DFT results

the reaction Rh(Me-amd)(CO)2* → Rh(Me-amd)(CO)* + CO* on Rh(111) precovered with 1.9 Me-amd per nm², 1.57 nm² cell, Me-amd: N,N'-dimethylacetamidinate by rev-vdW-DF2 -> dTS(Rh-C), breaking bond 2.73 Å, abs(ν_imag) at the TS, rigid slab 167 cm^-1, Bader charge on the adsorbate in the transition state (net) -0.43 e, ZPE correction to the forward barrier -0.01 eV
RhCl(CO)2* → RhCl(CO)* + CO* on the Al/Rh-terminated RhAl(110) surface with 15.8 preadsorbed Al atoms/nm², 1.01 nm² cell by rev-vdW-DF2 (remark: the barrier may be far too high, as the path may not begin at the reactant's lowest pose; the saddle has no imaginary mode on a rigid slab; the surface itself rearranges) -> dTS(Rh-C), breaking bond 2.76 Å, ZPE correction to the forward barrier -0.03 eV